Simulation summary

According to detailed balance with unit sticking on rev-vdW-DF2, AlI on Al-terminated Al3Ti(110) (remark: this method missed its lab check on binding energies) has a log10(k_d/s⁻¹) for desorption at 200 °C of -6.6, a log10(k_d/s⁻¹) for desorption at 300 °C of -2.7 and a log10(k_d/s⁻¹) for desorption at 400 °C of 0.0.
According to r²SCAN+rVV10, Al0.67Sc0.33N (wurtzite), Ca content 2.08% and Si content 2.08% of cation sites (stress-free, Al30Sc16SiCaN48 SQS supercell, one configuration) has a mean BEC of Al perpendicular to c of 2.64 e, an average Born effective charge of Al, ∥ c of 2.76 e, a mean BEC of Sc perpendicular to c of 2.98 e, an average Born effective charge of Sc, ∥ c of 3.26 e, a mean BEC of Ca perpendicular to c of 2.18 e and an average Born effective charge of Ca, ∥ c of 2.08 e.
At the r²SCAN on r²SCAN+rVV10 geometries level, a C atom (in CO; bonded to O, and to 3 Ir of the surface) of the adsorbed product of the step CoCp(CO)2 → Co(C5H5)(CO)* + CO* on pristine Ir(111) (adsorbed at an areal density of 0.98/nm²) (remark: the product may have lower forms) shows a Bader atomic charge q(C) in the electronic ground state of 0.72 e, a Bader charge on C in the core-hole state, including the charge of the hole of -0.01 e and a ΔN_Bader of the adsorbate (core-hole state minus ground state, overestimates charge transfer) of 1.20.
According to DFT-LDA, monoclinic (P21/c) HfO2 with Sc on 12.5% of the cation sites and Ta on 12.5% of the cation sites (stress-free, one quasi-random Hf24Sc4Ta4O64 cell) (remark: not checked against measurements) has an energy referenced to the polar Pca21 structure of -50.7 meV per formula unit.
At the GGA-PBEsol level, anatase TiO2 with 1 Ba for Ti and 2 F for O in 16 formula units (lowest arrangement found, stress-free, space group P-4m2, the ideal anatase cell's axes a ≤ b) (remark: the same calculation in PBEsol on the r2SCAN+rVV10 structure missed its lab check) shows an optical relative permittivity parallel to a of 6.19, an optical dielectric constant along the b axis of 6.19 and an ε_∞ (E ∥ c) of 5.86.
According to ωB97M-V//PBE0-D3(BJ), the gas-phase reaction SiCl3(OSiMe3) → SiCl3 + OSiMe3 (remark: not checked against measurements) has a bond dissociation enthalpy (BDE) at 298 K of 573.5 kJ/mol, a Gibbs free energy of reaction at 298 K and 1 bar of 518 kJ/mol, a Gibbs free energy of reaction at 500 K and 1 bar of 478 kJ/mol and a Gibbs free energy of reaction at 700 K and 1 bar of 439 kJ/mol.
At the transition-state theory with Eckart tunneling on PBE0-D3(BJ)//ωB97X-D3(BJ) level, the homogeneous gas-phase protolytic reaction between MoOF4 and HCl producing MoOClF3 and HF (remark: the same calculation in ωB97M-V missed its lab check on rates; part of the path wasn't followed, so the barrier may be higher) shows a log10(k_∞/cm³ molecule⁻¹ s⁻¹) at 100 °C of -19.6, a log10(k_∞/cm³ molecule⁻¹ s⁻¹) at 200 °C of -18.2, a log10(k_∞/cm³ molecule⁻¹ s⁻¹) at 300 °C of -17.2 and a log10(k_∞/cm³ molecule⁻¹ s⁻¹) at 400 °C of -16.6.
According to ωB97M-V/C-PCM//B3LYP-D4, Si–O bond cleavage in SiF3-OAs(OH)2 (a cluster model of As-doped oxide) by aqueous HF (3 added explicit waters, c(etchant) = 1 mol/L, associative path instead of the lowest path located) (remark: this method missed its lab check; a structure keeps a stray imaginary mode) has an activation free energy at 25 °C (largest rise from the reactants or any earlier minimum) of 46.5 kJ/mol.
At the PBEsol ΔSCF on r²SCAN+rVV10 geometries level, a C atom (bonded to H, C and N; 1.0 Å above the adsorbate-free surface's top heavy atom) of intact adsorbed imidazole on non-crystalline Al2O3 carrying 7.2 OH per nm² of surface (adsorbed at an areal density of 0.90/nm²) (remark: one small patch, and a learned potential made the glass; the surface is metastable, as it has a lower form) shows a C 1s binding energy (referenced to the vacuum level of the adsorbate-free surface, calibrated to one measured line) of 291.45 eV.
At the HSE06 + transition-state theory with a kT/h prefactor level, a regular Si-O bond near the interface of SiO2 on the polar faces of Al0.25Ga0.75N (1.6 Å into the amorphous SiO2 from interface 1, the metal face, (0001), of Al0.25Ga0.75N against SiO2, total charge 0, reaction: Si-O + H2 → Si-H + H-O) (remark: one path at one site in one model; may include a change elsewhere in the stack; not checked against measurements) shows a decadic logarithm of the forward rate constant in 1/s, corrected for zero-point energy, at 125 °C of -3.1, a decadic logarithm of the forward rate constant in 1/s, corrected for zero-point energy, at 400 °C of 3.6, a log10 of the backward rate constant in s⁻¹, including ZPE correction, at 125 °C of -6.3 and a log10 of the backward rate constant in s⁻¹, including ZPE correction, at 400 °C of 1.8.
According to scalar-relativistic r²SCAN, a pair of neutral Si and Pd atoms in vacuum (lowest state identified, atoms colliding head-on, vs. initial relative kinetic energy) (remark: not checked against measurements) has a r_min at 1000 eV of 0.531 angstrom and a r_min at 3000 eV of 0.361 angstrom.
According to r²SCAN+rVV10, a single Ir adatom at an A step (with a square microfacet) of Rh(111) (remark: the adatom is metastable, as it's lower once it enters or rearranges the surface; the slab's magnetism may be an artefact) has an adatom energy at the step bottom relative to the terrace of -1.425 eV.
According to PBE0-D3(BJ)/SMD//B3LYP-D4, the aqueous reaction H3PO4 + H6O9Si3 (SMILES O[Si]1(O)O[Si](O)(O)O[Si](O)(O)O1) → Si(OH)2(OP(O)(OH)2)(OSi(OH)2(OSi(OH)3)) (1 M undissociated species in pure water, implicit solvent only) (remark: checked against only a few measurements) has a Gibbs free energy change for the reaction at 25 °C of -1.2 kJ/mol.
At the ωB97M-V//ωB97X-D3(BJ) level, the gas-phase dissociation Ta(vinyl)F4⁺ → TaF4 + C2H3⁺ (remark: not checked against measurements) shows a dissociation energy (T = 0 K) of 2.06 eV.
According to transition-state theory on r²SCAN+rVV10, the reaction C3H4F3S* → C3H3F3 + S* + H* at a full inhibitor layer of CF3C2H4SH (bound by CF3C2H4SH + NH2* → C3H4SF3* + NH3; 3.4 per nm²) on a-Si3N4 with 4.3 NH2/nm² and 4.3 NH/nm² (supercell area of 1.16 nm²) (remark: this method missed its lab check on layers' densities and losses; its edge-sharing tetrahedra may be unusually reactive; one patch of a glass that a learned potential made; the loss may only thin the layer; the slab has a lower form) has a log10 of the site-normalised net rate (s⁻¹) at 150 °C, parallel reactions not considered of -9.1, a log10 of the site-normalised net rate (s⁻¹) at 250 °C, parallel reactions not considered of -4.9, a log10 of the site-normalised net rate (s⁻¹) at 350 °C, parallel reactions not considered of -2.0 and a log10 of the site-normalised net rate (s⁻¹) at 450 °C, parallel reactions not considered of 0.1.
According to r²SCAN+rVV10//rev-vdW-DF2, Cu(iPr-amd) adsorbed on Al-terminated θ-CuAl2(001) precovered with 15.9 Al per nm² (1.83 nm² cell, iPr-amd: N,N'-diisopropylacetamidinate) (remark: the same calculation in rev-vdW-DF2 missed its lab check on clean surfaces) has an adsorption energy E_ads (negative = bound) of -5.18 eV and an adsorption energy relative to that on the clean surface (positive = destabilized) of -0.50 eV.